DFT results

Calculations on Pd6In2BiSb [P-6m2] with MACE-MPA-0 (machine-learned potential) yield a bulk elastic modulus of 96 GPa.

Calculations on Ta5Cr4Mo [P4/mmm] (on the lattice of Ta5W4Mo) with GGA-PBEsol yield a bulk elastic modulus of 149 GPa.

With MACE-MPA-0 (machine-learned potential), we obtain for rhombohedral TaSi6CGe6 [R3m] a bulk elastic modulus of 83 GPa.

Calculations on rhombohedral BiAgSeTe [R-3m] with MACE-MPA-0+D3(BJ) (machine-learned potential) yield a bulk elastic modulus of 36 GPa.